DFT results

compound & symmetry & functional & E$_{f}$ [eV per atom] \\
\hline
tetragonal NbW$_{2}$Ta$_{3}$ & P4/mmm, No. 123 & SevenNet-l3i5 (machine-learned potential) & -0.11 \\
tetragonal AgBS$_{2}$ & I$\bar{4}$2d, No. 122 & r²SCAN & -0.34 \\
HfMnAu4 & C2/m & HSE06 & -0.49 \\
monoclinic Ga$_{2}$InTe$_{2}$Se & Cm, No. 8 & r²SCAN+D3(BJ) & -0.48 \\